DFT results

compound; case; functional; ⟨d(Be–N)⟩ over 3 N neighbors of the defect Be [Å]
w-AlN; Be_Al center, defect charge 0, point group C3v; PBEsol at r²SCAN's lattice; 1.728